Computed values

* amorphous Ta2O5 with 4.7 OH per nm², reaction O-[C3H9Si]* + HfCl4 → O-HfCl3* + [C3H9Si]Cl at a full inhibitor layer of (dimethylamino)trimethylsilane (bound by SiMe3(NMe2) + H* → SiC3H9* + C2H7N; 3.9 per nm²), less one molecule per cell,, 1.27 nm² cell: HSE06-D3(BJ)//r2SCAN+rVV10 (remark: not checked against measurements; one patch of a glass that a learned potential made; the slab has a lower form) transition-state energy (relative to the separated reactants) 1.10 eV, activation barrier (from the adsorbed state) 2.12 eV, reaction energy (from the separated reactants to the adsorbed products) 0.17 eV, reaction energy (from the separated reactants to the separated products) -0.13 eV
* alpha-Si3N4 (P31c), interstitial Fe: G0W0 from r2SCAN + r2SCAN relaxation energies (remark: a lower state may be missing; less sure for a partly filled d or f shell; an unsure finite-size correction; the carriers may be the host's own; a charge may not be stable; the host's gap may be too narrow; not converged with the cell's size; not checked against measurements) transition level above valence band (-3/-4) 6.02 eV